Computed values

PBEsol on rescaled r²SCAN geometries run on RhSi (space group Pnma, No. 62), one I atom captured by the Rh monovacancy, I coordinated by 5 Rh and 5 Si, one Si displaced from its site onto the Rh sublattice, vacancy formation energy included, I referenced to I2 gas and removed Rh to elemental Rh (remark: not checked against measurements) finished: energy of solution ΔE_sol (ZPE not included) = 5.74 eV, solution energy E_sol with r²SCAN ZPE = 5.76 eV
DFT-r2SCAN run on CoSi2 (space group Fm-3m, No. 225), Be(Co) (remark: not checked against measurements) finished: dissolution energy of Be with elemental bulk Be and Co as reference states = 1.23 eV